Within PBE0@PBE, Ga3AlP3As (Amm2) (uniaxially strained by +2.4% along [100], zero transverse strain) is found to have a calculated direct band gap of 2.514 eV.